DFT results

Crystal	Space group	System	Functional	Volume [Å³ per atom]
YAgSe2	C2/m	-0.5% biaxial strain in the (010) plane	DFT-PBEsol	25
BrCl	Cm, No. 8	-	DFT (LDA)	28